## rutile SnO2 [P42/mnm], pair made of a substitutional Zn impurity at the Sn site and an O vacancy defect, charge +1, spin 1/2, about Cs symmetry, nucleus: O with 2 Sn at 2.15 to 2.17 Å and 1 Zn at 2.30 Å, with the most spin
PBEsol on HSE06 geometries results
¹⁷O A_iso: -20.2 MHz
A_dip(¹⁷O) (A∥ = A_iso + 2A_dip): -78.3 MHz
¹⁷O quadrupole coupling constant: -5.10 MHz
net spin within the atom's Voronoi cell: 0.551 electrons

## HfZrO4 [Pc], Au on Hf's site, polar orthorhombic phase, Hf and Zr in alternate (001) planes, charge -2, spin 1/2, about C1 symmetry, nucleus: O with 2 Zr at 2.10 to 2.30 Å and 2 Hf at 2.15 to 2.23 Å, 4.46 Å from the atom with the most spin
PBEsol on HSE06 geometries results
¹⁷O A_iso: -3.82 MHz
A_dip(¹⁷O) (A∥ = A_iso + 2A_dip): -1.84 MHz
¹⁷O quadrupole coupling constant: -1.36 MHz
net spin within the atom's Voronoi cell: 0.012 electrons

## C-type Y2O3, pair made of a substitutional Hf impurity at the Y site and a substitutional Hf impurity at the Y site, charge -1, spin 1/2, on the Y site with 6 O at a mean 2.28 Å and the Y site with 6 O at a mean 2.28 Å, about C1 symmetry, nucleus: O with 4 Y at 2.23 to 2.34 Å, 2.27 Å from the atom with the most spin
DD-PBE0 on HSE06 geometries results
¹⁷O A_iso: -15.3 MHz
A_dip(¹⁷O) (A∥ = A_iso + 2A_dip): -2.93 MHz
¹⁷O quadrupole coupling constant: -0.70 MHz
net spin within the atom's Voronoi cell: 0.056 electrons

## alpha-Al2O3 [R-3c], interstitial Ni atom, charge -1, spin 1/2, about C1 symmetry, nucleus: O with 4 Al at 1.81 to 2.01 Å and 1 Ni at 2.22 Å, 2.22 Å from the atom with the most spin
PBEsol on HSE06 geometries results
remark: this charge is never the stable one
¹⁷O A_iso: -165 MHz
A_dip(¹⁷O) (A∥ = A_iso + 2A_dip): -8.58 MHz
¹⁷O quadrupole coupling constant: 1.31 MHz
net spin within the atom's Voronoi cell: 0.071 electrons

## monoclinic ZrO2 [P21/c], Sr on Zr's site next to a vacancy of O, charge -1, spin 1/2, on the O site with 3 Zr at a mean 2.09 Å, about C1 symmetry, nucleus: O with 4 Zr at 2.17 to 2.30 Å, 2.18 Å from the atom with the most spin
DD-PBE0 on HSE06 geometries results
¹⁷O A_iso: -23.1 MHz
A_dip(¹⁷O) (A∥ = A_iso + 2A_dip): -2.16 MHz
¹⁷O quadrupole coupling constant: -0.92 MHz
net spin within the atom's Voronoi cell: 0.018 electrons

## baddeleyite-type HfO2, pair made of a substitutional Lu impurity at the Hf site and a substitutional S impurity at the O site, charge 0, spin 1/2, on the O site with 3 Hf at a mean 2.08 Å, about C1 symmetry, nucleus: O with 3 Hf at 2.12 to 2.24 Å and 1 Lu at 2.29 Å, 2.89 Å from the atom with the most spin
HSE06 hybrid DFT results
remark: this charge is never the stable one
¹⁷O A_iso: -14.9 MHz
A_dip(¹⁷O) (A∥ = A_iso + 2A_dip): -6.28 MHz
¹⁷O quadrupole coupling constant: 0.27 MHz
quadrupole asymmetry parameter: 0.73
net spin within the atom's Voronoi cell: 0.042 electrons
PAW-sphere s spin population of the atom: 0.002 electrons

## bixbyite In2O3, substitutional Ru impurity at the In site, charge +1, spin 1, on the In site with 6 O at a mean 2.18 Å, about Ci symmetry, nucleus: O with 1 Ru at 2.05 Å and 3 In at 2.19 to 2.25 Å, 2.05 Å from the atom with the most spin, mean of 2 alike
r2SCAN on HSE06 geometries results
remark: in a test radical the isotropic part was over 25% off the all-electron value
¹⁷O A_iso: -1.69 MHz
A_dip(¹⁷O) (A∥ = A_iso + 2A_dip): -2.70 MHz

## tetragonal SrTiO3 [I4/mcm], substitutional Rh impurity at the Ti site, charge 0, spin 1/2, about C1 symmetry, nucleus: O with 1 Rh at 1.94 Å, 1 Ti at 2.01 Å and 2 Sr at 2.64 to 2.66 Å, 1.94 Å from the atom with the most spin
HSE06 hybrid DFT results
remark: some of the distortion may be the host's own
¹⁷O A_iso: -6.64 MHz
A_dip(¹⁷O) (A∥ = A_iso + 2A_dip): -15.1 MHz
¹⁷O quadrupole coupling constant: -5.51 MHz
quadrupole asymmetry parameter: 0.51
net spin within the atom's Voronoi cell: 0.088 electrons
PAW-sphere s spin population of the atom: 0.001 electrons

## quartz-type GeO2, pair made of a substitutional Hf impurity at the Ge site and an interstitial H atom, charge 0, spin 1/2, about C1 symmetry, nucleus: O with 1 Ge at 1.72 Å and 1 Hf at 1.93 Å, 3.38 Å from the atom with the most spin
PBEsol on HSE06 geometries results
remark: this charge is never the stable one
¹⁷O A_iso: -22.4 MHz
A_dip(¹⁷O) (A∥ = A_iso + 2A_dip): -0.92 MHz
¹⁷O quadrupole coupling constant: -5.36 MHz
net spin within the atom's Voronoi cell: 0.023 electrons

## O4 Si1 Zr1 [I41/amd], substitutional N impurity at the O site, charge +3, spin 1, about C1 symmetry, nucleus: O with 1 Si at 1.63 Å and 2 Zr at 2.17 to 2.23 Å, 2.95 Å from the atom with the most spin
r2SCAN on HSE06 geometries results
remark: this charge is never the stable one; a lower, rearranged state exists; in a test radical the isotropic part was over 25% off the all-electron value
¹⁷O A_iso: -2.42 MHz
A_dip(¹⁷O) (A∥ = A_iso + 2A_dip): -1.59 MHz

## alpha-quartz SiO2 [P3221], Ge on Si's site next to Hf on Si's site, charge -1, spin 1/2, about C1 symmetry, nucleus: O with 1 Si at 1.61 Å, 1 Ge at 1.96 Å and 1 Hf at 2.55 Å, 1.96 Å from the atom with the most spin
PBEsol on HSE06 geometries results
remark: a lower, rearranged state exists
¹⁷O A_iso: -123 MHz
A_dip(¹⁷O) (A∥ = A_iso + 2A_dip): -23.7 MHz
¹⁷O quadrupole coupling constant: 3.87 MHz
net spin within the atom's Voronoi cell: 0.159 electrons

## hexagonal La2O3, pair made of a substitutional Si impurity at the La site and interstitial O, charge 0, spin 1/2, about C1 symmetry, nucleus: O with 1 Si at 1.66 Å and 3 La at 2.63 to 2.79 Å, 4.63 Å from the atom with the most spin
HSE06 hybrid DFT results
remark: this charge is never the stable one
¹⁷O A_iso: -2.76 MHz
A_dip(¹⁷O) (A∥ = A_iso + 2A_dip): -3.16 MHz
¹⁷O quadrupole coupling constant: -3.28 MHz
quadrupole asymmetry parameter: 0.29
net spin within the atom's Voronoi cell: 0.017 electrons
spin-up minus spin-down p occupation in the atom's PAW sphere: 0.015 electrons

## wurtzite ZnO [P63mc], Os on Zn's site, charge +3, spin 1/2, about Cs symmetry, nucleus: O with 1 Os at 2.02 Å and 3 Zn at 2.06 to 2.08 Å, 2.02 Å from the atom with the most spin
DD-PBE0 on HSE06 geometries results
¹⁷O A_iso: -3.94 MHz
A_dip(¹⁷O) (A∥ = A_iso + 2A_dip): -9.61 MHz
¹⁷O quadrupole coupling constant: -3.92 MHz
net spin within the atom's Voronoi cell: 0.055 electrons

## HfSiO4 [I41/amd], Co on Hf's site, charge -2, spin 3/2, about Cs symmetry, nucleus: O with 1 Si at 1.60 Å and 1 Hf at 2.04 Å, 2.39 Å from the atom with the most spin
r2SCAN on HSE06 geometries results
remark: in a test radical the isotropic part was over 25% off the all-electron value
¹⁷O A_iso: -7.96 MHz
A_dip(¹⁷O) (A∥ = A_iso + 2A_dip): -2.20 MHz

## B1 MgO, pair made of a substitutional Ga impurity at the Mg site and a substitutional Ti impurity at the Mg site, charge 0, spin 1/2, about C2v symmetry, nucleus: O with 5 Mg at 2.09 to 2.13 Å and 1 Ti at 2.34 Å, 2.34 Å from the atom with the most spin, mean of 2 alike
r2SCAN on HSE06 geometries results
remark: this charge is never the stable one; in a test radical the isotropic part was over 25% off the all-electron value
¹⁷O A_iso: -0.51 MHz
A_dip(¹⁷O) (A∥ = A_iso + 2A_dip): -0.56 MHz

## sinoite (Si2N2O), pair made of a substitutional B impurity at the Si site and a substitutional B impurity at the Si site, charge -1, spin 1/2, about C1 symmetry, nucleus: O with 1 B at 1.46 Å and 1 Si at 1.61 Å, 2.47 Å from the atom with the most spin
DD-PBE0 on HSE06 geometries results
¹⁷O A_iso: -22.4 MHz
A_dip(¹⁷O) (A∥ = A_iso + 2A_dip): -4.73 MHz
¹⁷O quadrupole coupling constant: -6.74 MHz
net spin within the atom's Voronoi cell: 0.026 electrons

## monoclinic Ga2O3, pair made of a substitutional N impurity at the O site and a substitutional Zn impurity at the Ga site, charge +2, spin 1, on the Ga site with 4 O at a mean 1.84 Å and the O site with 3 Ga at a mean 1.91 Å, about C1 symmetry, nucleus: O with 2 Ga at 1.81 to 1.89 Å and 1 Zn at 1.86 Å, 2.96 Å from the atom with the most spin
r2SCAN on HSE06 geometries results
remark: the ground state is unsure; in a test radical the isotropic part was over 25% off the all-electron value
¹⁷O A_iso: -5.73 MHz
A_dip(¹⁷O) (A∥ = A_iso + 2A_dip): -2.66 MHz